Within DD-PBE0 on HSE06 geometries, N on O's site next to a vacancy of La in hexagonal La2O3 in P-3m1 (charge -3, spin 1/2, on the O site with 6 La at a mean 2.73 Å, about C1 symmetry, nucleus: La with 6 O at 2.28 to 2.84 Å and 1 N at 2.73 Å, 2.73 Å from the atom with the most spin, mean of 2 alike) (remark: the isotropic part lacks core polarization) is found to have an isotropic HFCC for lanthanum-139 of -15.5 MHz and an anisotropic ¹³⁹La hyperfine coupling constant b (A∥ = a + 2b) of 3.10 MHz.